Q: What does optB86b-vdW give for ordered CaMgSe₀.₂₅S₀.₂₅Te₁.₅ (space group Pm, no. 6)?
A: The hole effective mass mh* harmonically averaged over directions is 0.400 m₀.

Task: estimate the GGA-PBEsol result for Sc₂InYN₄ (space group P4mm, no. 99).
Answer: K0 182 GPa

Q: What does GW (G0W0@HSE06) give for SrLa2S2F4 (space group I4/mmm) (-1% biaxial strain in the (001) plane)?
A: The calculated E_gap is 3.55 eV.

Task: estimate the r2SCAN+D3(BJ) result for Ge₃H₁₂GaN (space group R3m, no. 160).
Answer: E_f 0.08 eV/atom

Task: estimate the r2SCAN+D3(BJ)-ATM result for Ta3Mo (space group Cmmm).
Answer: electronic density of states near the Fermi level (within about 0.2 eV) 0.979 states/eV per atom

Q: What does HSE06 give for TaNi2Si2 (space group Fmmm)?
A: The average volume per atom is 12.6 Å³/atom.

Task: estimate the SCAN result for HfZrNiSi₃ (space group Amm2, no. 38) (remark: doubtful: it includes the strain energy of another functional's geometry).
Answer: E_f -0.46 eV/atom

Q: What does LDA give for NaMg₂AlS₄ (space group I4̄2m, no. 121) (remark: doubtful)?
A: The hole effective mass mh* harmonically averaged over directions is 1.795 m₀.

Task: estimate the RPA@r2SCAN result for ReOs (space group Pmma, no. 51).
Answer: mixing enthalpy (reference states: Re and Os, both in space group P63/mmc) -110.2 meV/atom

Task: estimate the r²SCAN result for TaNbSiC₃ (space group P3m1, no. 156).
Answer: average volume per atom 12.9 Å³/atom

Task: estimate the HSE06 result for Au₄AgSn₃ (space group Pmm2, no. 25) (remark: without LO-TO splitting).
Answer: highest phonon wavenumber at q = 0 (without LO–TO splitting) 169 cm⁻¹

Task: estimate the GGA-PBEsol result for Sc2Te3 (space group R-3c).
Answer: frequency of the lowest Γ-point optical mode (negative values denote imaginary frequencies) 55.01 cm⁻¹, directionally averaged lattice thermal conductivity κL at 300 K 3.207 W/mK, lattice thermal conductivity perpendicular to the c axis at 300 K 2.520 W/mK, c-axis phonon thermal conductivity κph at T = 300 K 4.580 W/mK and Tr(κL)/3 at 300 K with zero isotopic mass variance 3.251 W/mK